Calculated properties

formula  system  method  remark  thermodynamic energy threshold E_thr at 0 K [eV]
production of SiH₃O⁻ plus GeCl₃ by dissociative attachment of a free electron to vapor-phase GeCl₃(OSiH₃)  -  CCSD(T)//ωB97X-D3(BJ)  not checked against measurements  1.26
gas-phase reaction AlBr₃(tetrahydrofuran) + e⁻ → AlBr₃⁻ + tetrahydrofuran⁺ + e⁻  thf: tetrahydrofuran  CCSD(T)//ωB97X-D3(BJ)  not checked against measurements  9.48